Q: What does r2SCAN+rVV10 give for Cs2RuO4 in Pnma, #62?
A: The magnetic moment per atom is 0.00 Bohr magnetons per atom.

Q: What does r2SCAN+rVV10 give for Y3C2 in Fddd (remark: the magnetic order is undecided)?
A: The magnetic moment per atom is 0.20 Bohr magnetons per atom.